Calculated properties

formula  symmetry  theory  refractive index along the b axis at 589 nm  principal refractive index at 589 nm (30° from a)  principal index of refraction at λ = 589 nm with vibration direction 30° from c
CrTa2O5N  Cm  r²SCAN+U shifted to the HSE06 gap  2.26  2.55  2.61